Calculated properties

Task: estimate the r2SCAN+rVV10 result for a (1 1 0)-oriented surface of cadmium silicon phosphide (CdSiP$_{2}$) (space group I-42d, No. 122) (against: GaP).
Answer: semilocal ionisation energy 5.58 eV and semilocal electron affinity 4.05 eV

Q: What does DFT-r2SCAN give for a MoGa$_{16}$Te$_{7}$Se$_{32}$(1 1 0) slab (space group I4/m, No. 87) (remark: may be polar)?
A: The surface energy is 0.43 J/m2.

Task: estimate the DFT-PBEsol result for a PdNi$_{7}$Si$_{8}$(0 0 1) slab (space group P-1, No. 2) (spin-unpolarized).
Answer: surface energy 1.97 J/m2

Q: What does DFT-r2SCAN give for Zn$_{4}$Ni (space group I4/m, No. 87)?
A: The bulk modulus is 124 GPa.